Simulation summary

EAM (force field) gives Co3Ag (Pmmm) a volume per atom of 13 A^3/atom.

AM05 predicts that Ni6GaAl (P4/mmm) has a spin polarization around the Fermi energy of -29.60 % and a highest spin moment of any atom of 0.217 μ_B.

PBE+D3(BJ) gives hexagonal TaNbS2Se2 (P-6m2, No. 187) (using the TaReS2Se2 cell parameters) a mean NN distance of 2.522 Å and an average distance from the Nb site to its 6 nearest neighbors of 2.468 Å.

DFT (PBE) predicts that monoclinic copper gallium tungsten oxide CuGaW2O8 (P2, No. 3) has a volume per atom of 11 A^3/atom.

DFT (PBEsol) predicts that Mo4GaSe8 (F-43m) (+1% biaxial strain in the (111) plane, other dimensions held) (remark: doubtful: the cells may differ in a second way, such as a distortion that only some of them made, so their differences needn't come from the stated change) has a mean NN distance of 2.446 Å, a shortest Ga–X distance (X in the first shell) of 2.428 Å and a distance from Ga to its farthest first-shell neighbor of 2.432 Å.

DFT (PBE) predicts that tetragonal RuNiAl2 intermetallic (P4/mmm, No. 123) (biaxial ε∥ = +1.6%, (001) plane) has an electronic DOS in a window of about ±0.2 eV centered on the Fermi energy of 0.346 states/eV per atom, a Fermi velocity averaged over the Fermi surface of 5.349 10⁵ m/s, an energy relative to the unstrained structure of 6.243 meV/atom and a mean in-plane stress σ∥ (positive = tensile) of 4.934 GPa.

DFT (PBEsol) predicts that tetragonal titanium niobium oxide TiNbO4 (I-4m2, No. 119) has a net magnetic moment μ of 0.1 Bohr magnetons per atom.

PW91 gives monoclinic lanthanum lutetium oxide (P21/m, No. 11) a calculated minimum vertical band gap of 4.098 eV. As measured, LaLuO3 (perovskite, Pnma) has an optical gap of 5.6 eV.

PBE+D3(BJ)+U predicts that tetragonal RbZn2AsS (I-4m2, No. 119) has an electron band mass of 0.10 m0.

SevenNet-0 (machine-learned potential) predicts that orthorhombic iron nickel fluoride FeNiF4 (Cmmm, No. 65) has a bulk elastic modulus of 112 GPa.

DFT (PBEsol) predicts that monoclinic molybdenum niobium nitride MoNb7N8 (P2/m, No. 10) has an average distance from the Mo site to its 6 nearest neighbors of 2.187 Å.

DFT (PBE) gives defect chalcopyrite cadmium gallium telluride (I-4, No. 82) a calculated minimum vertical band gap of 1.031 eV.

MACE-MPA-0 (machine-learned potential) gives Al4PSbAs2 (I-4) a volume per atom of 24 A^3/atom.

SCAN predicts that tetragonal K2SnCl6 (P4/mnc) (remark: doubtful: it includes the strain energy of another functional's geometry) has an E_f of -1.7 eV atom⁻¹. Experimentally, K2SnCl6 (Fm-3m) has a formation enthalpy of -1.748 eV/atom (single crystal, 298 K).

r2SCAN meta-GGA predicts that monoclinic Sc2InAl3Cu3O12 (Cm, No. 8) has an E_f of -2.5 eV atom⁻¹.

DFT-LDA predicts that rhombohedral Bi4S3Te3 (R3m, No. 160) ([1-100] axis strained by +2%, remaining dimensions unchanged) (remark: doubtful: the gap is so narrow that the bands may be inverted) has an electron band mass of 0.26 m0.